1. Cu2Al3, (010) film, about 9 Å thick ({331} on the underlying cubic axes): RPBE density of electronic states g(E) within roughly 0.2 eV on either side of the Fermi level 0.361 states/eV per atom
2. Ir, Pd_Ir center, 1 in 27: DFT-PBE ΔE_sub 0.49 eV
3. Mo3Te2Se4, sheet: Stillinger-Weber (force field) (remark: doubtful: the cell and its end members may not have kept one structure) mixing enthalpy ΔH_mix with respect to MoTe2 and MoSe2 in the same 2D structure 15.97 meV per atom
4. GeSi3C3Sn in P3m1, trigonal: DFT (LDA) density of electronic states g(E) within roughly 0.4 eV on either side of the Fermi level 0.131 states/eV per atom